Ag2ZnSn (P4/mmm) / r2SCAN / volume: 18.9 Å³/atom
Ca$_2$Ir$_2$Zn$_3$Ga (Cm) / r2SCAN / volume: 19.0 Å³/atom
MgIn$_5$S$_8$ (F-43m) / r2SCAN / volume: 23.2 Å³/atom
CsRhMo$_2$O$_8$ (C2/m) / r2SCAN / volume: 18.4 Å³/atom
Mg$_3$Ga$_2$Cr$_{12}$Se$_{24}$ (I-4m2) / r2SCAN / volume: 21.9 Å³/atom
Nb$_4$FeCo (I422) / r2SCAN / volume: 15.7 Å³/atom
FrAgUSe$_3$ (Cmcm) / r²SCAN+rVV10 / volume: 30.8 Å³/atom
RaVOF4 (Fdd2) / r²SCAN+U / volume: 15.0 Å³/atom
C$_{19}$H$_{14}$Cl$_2$N$_2$O (P-1) / r²SCAN+rVV10 / volume: 10.1 Å³/atom
Ti$_5$GeSb$_3$ (P6$_3$/mcm) / r2SCAN / volume: 17.9 Å³/atom
Ca$_2$Pd$_2$GaAl (Ibam) / r2SCAN / volume: 21.4 Å³/atom
WNi$_4$Cu (C2/m) / r2SCAN / volume: 11.4 Å³/atom
Eu$_2$Mg(BO$_3$)$_2$ (C2/m) / r2SCAN / volume: 11.2 Å³/atom
C$_{16}$H$_{20}$Cl$_2$NiO$_{10}$ (P-1) / r²SCAN+rVV10 / volume: 9.7 Å³/atom
Ca$_2$Pt$_4$GaSn$_3$ (P-4m2) / r2SCAN / volume: 21.4 Å³/atom
Ta$_5$GaB$_2$ (I4/mcm) / r2SCAN / volume: 14.3 Å³/atom
TiNiAl (Amm2) / r2SCAN / volume: 13.8 Å³/atom
Fe$_2$Co$_3$Ni$_4$ (C2/m) / r2SCAN / volume: 10.9 Å³/atom
Chevrel-phase ThMo$_6$S$_8$ / r2SCAN / volume: 18.4 Å³/atom
Cu$_2$GaTe$_2$Se (Cc) / r²SCAN+rVV10 / volume: 24.2 Å³/atom
K6WP4 (P63mc) / r²SCAN+rVV10 / volume: 31.0 Å³/atom
Na$_2$ErYS$_4$ (P2/m) / r2SCAN / volume: 22.4 Å³/atom
Ag$_6$Cu$_3$F$_{14}$ (P1) / r²SCAN+U / volume: 13.6 Å³/atom
LaIr$_3$Al$_2$ (P6/mmm) / r2SCAN / volume: 17.5 Å³/atom